GaAs(111)B-2×2 free of foreign adsorbates, reaction Ga(C2H5)3(g) → Ga(C2H5)2* + C2H5* (dissociative adsorption) at two atoms of one trimer (bare As and bare As), 1.66 nm² cell
functional: HSE06-D3(BJ)//r2SCAN+rVV10
remark: r2SCAN+rVV10 missed its lab check on barriers
E_a from the adsorbed state: 1.44 eV
transition-state energy relative to the separated reactants: 0.42 eV
ΔE‡_overall, largest rise from any state to a subsequent one: 1.44 eV

monolayer WSe2 on a polar monolayer of CuBiP2Se6, 2×2 on 1×1 cells, the polar layer strained to fit, the polar layer's dipole towards WSe2, which lies on its side with the Cu
functional: HSE06 on r2SCAN+rVV10 geometries
remark: not checked against measurements
minus the ionisation energy measured to the vacuum above, at K in the supercell's folded Brillouin zone: -5.488 eV
contribution of layer 1 from the bottom to the valence band maximum: 0.00 %
contribution of layer 2 from the bottom to the valence band maximum: 100 %
E_CBM − E_vac (top-side vacuum, Γ of the supercell BZ): -3.783 eV
contribution of layer 1 from the bottom to the conduction band minimum: 97 %
contribution of layer 2 from the bottom to the conduction band minimum: 3 %

a-In-Zn-O (cation ratio In:Zn = 5:1), O atom (bonded to 4 In; 2.88 Å from the defect) at an O vacancy holding two H (charge +2; as one H on metal and a hydroxyl; the missing O was bonded to 3 In; nearest metals In at 1.9 Å, In at 2.2 Å, In at 2.7 Å, In at 3.1 Å and In at 3.3 Å)
functional: r²SCAN
remark: such values missed their lab check; a learned potential made the glass; the sign means little, as η is near 1
¹⁷O quadrupole coupling constant (C_Q): -2.29 MHz
quadrupolar asymmetry: 0.99

Mn impurity at the coincidence-matched Ir(111)/bilayer-graphene heterointerface, one solute atom per 0.83 nm², matched at 13:16 surface cells, rotated by 13.9°, graphene strained by -0.5% and -0.5%
functional: r2SCAN+rVV10
remark: not checked against measurements; an idealized interface, with no sites tried inside the graphene
segregation energy at the most stable site, relative to a substitutional site in bulk Ir (negative = favorable segregation): -0.36 eV

Hf_Si near the HfO2/Si(001) interface, 8.1 Å into the Si from interface 2, the lower (001) face of Si against HfO2, at a site bonded to 4 Si
functional: HSE
remark: one site in one model; one charge is only metastable; includes a wider rearrangement of the stack; its depth differs with its charge
thermodynamic charge-state transition energy (+2/0) from the top of the silicon valence band: -0.11 eV
trap depth below the Si conduction band, +2/0 transition: 1.24 eV
(+2/0) charge transition level above the VBM of amorphous HfO2: 2.66 eV
CTL (+2/0) depth below the a-HfO2 CBM: 2.89 eV
thermodynamic charge-state transition energy (+1/0) from the top of the silicon valence band: -0.37 eV
trap depth below the Si conduction band, +1/0 transition: 1.49 eV

O vacancy near the Al2O3/As-terminated GaAs(001) interface, 2.2 Å into the amorphous Al2O3 from interface 1, the upper As-terminated (001) face of GaAs against Al2O3, total charge +1, reaction: H in the O vacancy → the vacancy + H on a nearby anion
functional: HSE06 + transition-state theory with a kT/h prefactor
remark: one path at one site in one model; an end point may not be fully relaxed; more than one step, with one saddle converged; not checked against measurements
log10 of the forward rate constant (s⁻¹) from the ZPE-corrected barrier at 125 °C: -10.7
log10 of the forward rate constant (s⁻¹) from the ZPE-corrected barrier at 400 °C: -0.8
log10 of the ZPE-corrected reverse rate constant in s⁻¹ at 125 °C: 9.8
log10 of the ZPE-corrected reverse rate constant in s⁻¹ at 400 °C: 11.3

hydroxylated anatase TiO2(001) surface (4.7 terminal OH/nm²), N atom (bonded to 2 C, and to Ti of the surface) of intact adsorbed pyridine, coverage 0.78 per nm²
functional: HSE06 ΔSCF on r2SCAN+rVV10 geometries
remark: not checked against measurements; the real surface's full reconstruction is left out
ΔBE(N 1s) relative to N bonded to 2 C in gaseous pyridine: 0.50 eV

surface reaction HCOOH* → HCO* + OH* on Rh(111) precovered with 1.9 (Cp)/nm², 1.57 nm² cell
functional: harmonic transition-state theory on r2SCAN+rVV10//rev-vdW-DF2
remark: the same calculation in rev-vdW-DF2 missed its lab check on clean surfaces' barriers; an adsorbed state may be short-lived; the slab's lower magnetic state isn't used
decadic logarithm of the forward rate coefficient in s⁻¹ at 200 °C: 9.9
decadic logarithm of the forward rate coefficient in s⁻¹ at 300 °C: 10.3
decadic logarithm of the forward rate coefficient in s⁻¹ at 400 °C: 10.5

TiAl3 (space group I4/mmm, tetragonal), vacancy-assisted antimony migration, on Al's site, paired with a vacancy of Al, rich limits set by the pure elements or spontaneous vacancies, ignoring other compounds
functional: optB86b-vdW on r2SCAN geometries
remark: the same calculation in r2SCAN missed its lab check; an upper bound; diffusion in real samples may be far faster
activation energy of diffusion with equilibrium vacancies, Ti-rich: 2.38 eV
activation energy of diffusion with equilibrium vacancies, Al-rich: 2.92 eV

amorphous CaMgSi2O6, one H2O molecule, at one cell's bottleneck, centred 1.93 Å from the nearest atom of the undisturbed glass, closest contact H to O 1.53 Å, at the transition state
functional: r2SCAN+rVV10
remark: a learned potential made the glass; bonds of the glass change; for the intact gas, which may also react with the glass; a lower path may be missing
Bader charge q_mol of the molecule: -0.10 e
longest molecular bond length: 1.022 Å
max. atomic displ. (host atoms): 1.09 Å
energy cost of deforming the glass: 1.48 eV

reaction Ru(EtCp)(dmpd)* + O* → Ru(cyclo[C(CH2CH3)CCHCHCH])(dmpd)* + OH* on Ru(10-15) precovered with 5.9 O per nm², 1.69 nm² cell, dmpd: 2,4-dimethylpentadienyl
functional: harmonic transition-state theory on optB88-vdW//rev-vdW-DF2
remark: the same calculation in rev-vdW-DF2 missed its lab check on clean surfaces' barriers; the layer rearranges into a higher form than its reference, and a lower one may exist; the barrier may be far too high, as the path may not begin at the reactant's lowest pose; the search may have missed a lower arrangement of the layer; may be too fast, as any rise to the separated fragments isn't counted
log10 of the forward rate constant in site⁻¹ s⁻¹ at 200 °C and unit coverages: -6.4
log10 of the forward rate constant in site⁻¹ s⁻¹ at 300 °C and unit coverages: -3.1
log10 of the forward rate constant in site⁻¹ s⁻¹ at 400 °C and unit coverages: -0.8

diffusion of the Si self-interstitial along the coincidence interface of Si-terminated CoSi2(111) with N-terminated WC-type TaN(0001), matched at 7:12 surface cells, rotated by 10.9°, TaN strained by -2.2% and -2.2%
functional: r²SCAN
remark: this method missed its lab check; an idealized interface; the defect's lowest form includes an antisite, and might come apart; a lower structure may exist; the clean interface may be only metastable
E_segr vs the same defect in bulk CoSi2 (<0 = bound): -1.88 eV

O interstitial in 4:2:3 (In:Ga:Zn) amorphous In-Ga-Zn oxide, at a site where it rests at charge 0 as a peroxide ion, with O bonded to In at 2.14 Å, In at 2.25 Å, In at 2.34 Å, and O bonded to In at 2.15 Å, Fermi level at the conduction band minimum, against ½O2
functional: r²SCAN
remark: a learned potential made the glass; not checked against measurements, and a related check on crystals missed; a single hole may be bound too weakly; one site in one model
formation energy in charge state -1: 0.52 eV

aqueous hydrolysis of the Si-N bond of Si(OSiH3)2(NH2)-NHSiH3 (SiON cluster model) assisted by NH3, 3 further explicit waters, etchant at 1 mol/L, associative path
functional: ωB97M-V/SMD//B3LYP-D4
remark: this method missed its lab check
G_rel of the reactant complex (RC) at 25 °C, with the infinitely separated reactants set to zero: 28.9 kJ mol⁻¹
first transition-state free energy with respect to infinitely separated reactants (silicon–oxygen bond formation and hydrogen transfer, 25 °C): 49.5 kJ mol⁻¹
ΔG for forming the first intermediate, an adduct, from the separate reactants at 25 °C: 42.6 kJ mol⁻¹
relative Gibbs energy of TS2 (hydrogen transfer, 25 °C, separated reactants as zero): 49.1 kJ mol⁻¹
Gibbs free energy change from the separated reactants to the second intermediate, an adduct, at 25 °C: -1.3 kJ mol⁻¹
Gibbs free energy of the third intermediate (adduct) relative to the separated reactants at 25 °C: 18.5 kJ mol⁻¹

a-In-Ga-O (cation ratio In:Ga = 3:1), O atom (of those within 4 Å) whose 1s level changes most at an O vacancy (charge +2)
functional: r2SCAN with a full core hole
remark: such values missed their lab check; a learned potential made the glass; some sites aren't minima in HSE06; some sites include a lasting rearrangement of the glass
1σ(ΔE_centroid) for O K-edge absorption over 35 sites: 0.26 eV
first-moment (centroid) shift ΔE of the O K-edge absorption versus the same atom in the defect-free host, mean for the 7 sites coordinated to 2 In and 1 Ga: 0.02 eV
first-moment (centroid) shift ΔE of the O K-edge absorption versus the same atom in the defect-free host, mean for the 6 sites coordinated to 2 In and 2 Ga: -0.18 eV
O K-edge XANES centre-of-gravity shift relative to the defect-free host at the same atom, averaged over the 6 sites coordinated by 3 In: 0.06 eV
first-moment (centroid) shift ΔE of the O K-edge absorption versus the same atom in the defect-free host, mean for the 6 sites coordinated to 3 In and 1 Ga: -0.25 eV
O K-edge XANES centre-of-gravity shift relative to the defect-free host at the same atom, averaged over the 8 sites coordinated by 4 In: -0.20 eV

gaseous Ca(allyl), name: (allyl)calcium
functional: binary-encounter-Bethe (BEB) theory on G0W0 levels//ωB97X-D3(BJ)
remark: not checked against measurements
Maxwellian electron-impact ionization rate coefficient at T_e = 2 eV: 3.9e-15 m³/s
Maxwellian electron-impact ionization rate coefficient at T_e = 3 eV: 1.4e-14 m³/s
Maxwellian electron-impact ionization rate coefficient at T_e = 5 eV: 4.7e-14 m³/s
Maxwellian electron-impact ionization rate coefficient at T_e = 10 eV: 1.5e-13 m³/s